Calculated properties

| Compound | Case | Method | Remark | Log10 of the rate of crossing the barrier in s⁻¹ (from the gas at 1 Torr, per free site, 400 °C) | Log10 of the rate of crossing the barrier in s⁻¹ (from the gas at 1 Torr, per free site, 600 °C) | Log10 of the rate of crossing the barrier in s⁻¹ (from the gas at 1 Torr, per free site, 800 °C) | Log10 of the rate of crossing the barrier in s⁻¹ (from the gas at 1 Torr, per free site, 1000 °C) |
|---|---|---|---|---|---|---|---|
| adsorbate-free Si(001)-(2×1) | reaction Si3H8(g) → SiH(SiH3)2* + H* (dissociative adsorption; SiH(SiH3)2 goes to the Ge atom and H to the Si atom) at the two atoms of one dimer (bare Si and bare Ge), surface cell area 2.36 nm² | transition-state theory on RPBE//r²SCAN+rVV10 | r2SCAN+rVV10 missed its lab check on barriers | -3.9 | -3.0 | -2.4 | -2.0 |